{"compound": "interstitial H near the interface of amorphous Al2O3 on SnO(001)", "system": "4.9 Å into the amorphous Al2O3 from interface 2, bonded to 1 O at charge +1, bonded to 2 Al at charge -1", "method": "r²SCAN+rVV10", "remark": "one site in one model; one charge is only metastable; its depth differs with its charge; the same calculation in HSE06 missed its lab check", "thermodynamic charge transition level ε(+1/-1) referenced to the SnO valence band maximum [eV]": 0.10, "thermodynamic charge transition level ε(0/-1) referenced to the SnO valence band maximum [eV]": -1.10}